Calculated properties

| crystal | case | theory | remark | energy of the substitutional C above the most stable state of C there [eV] | energy of the interstitial C above the most stable state of C there [eV] |
|---|---|---|---|---|---|
| C diffusion along the Σ3 (112)[1-10] symmetric tilt grain boundary in fcc Rh | - | RPBE | the same calculation in r2SCAN missed its lab check | 1.07 | 0.00 |
| C interface diffusion at the Cu(111) ∥ β-Si3N4(0001) CSL interface | 9:1 supercell match, relative rotation 0°, with the strain (-0.3% and -0.3%) applied to Si3N4 | DFT-r2SCAN | this method missed its lab check; an idealized interface | 0.65 | 0.00 |
| C diffusion in bulk Mo | - | rev-vdW-DF2 | the same calculation in r2SCAN missed its lab check | 1.22 | 0.00 |